{"compound": "baddeleyite-type HfO2", "system": "substitutional Re on the Hf site, net magnetization 3 μB (q = -2), 2 μB (q = -3), metastable geometry for q = -3", "method": "DFT (r2SCAN)", "remark": "one charge is never the lowest (negative U); the spin is unsure; one charge would lose its carrier to a band; such values missed their lab check", "relaxation energy (charge -2, from the geometry of charge -3) [eV]": 0.92, "Huang Rhys factor (charge -2, from the geometry of charge -3)": 33, "effective phonon energy (charge -2, along the -2/-3 configuration coordinate) [meV]": 21, "effective phonon energy (charge -3, along the -2/-3 configuration coordinate) [meV]": 18}